CaSc2S4 [Pnma], Tb_Ca defect by HSE06 hybrid DFT (remark: 4f levels left out) => (+1/0) defect level above the top of the valence band 2.24 eV, (+1/0) defect level below the bottom of the conduction band 0.03 eV
LiCuO [I4/mmm], Mn_Li defect, at the allowed chemical potentials that minimize its formation energy by r2SCAN with HSE06 band edges => formation energy ΔE_f with the Fermi level at the center of the bandgap 3.14 eV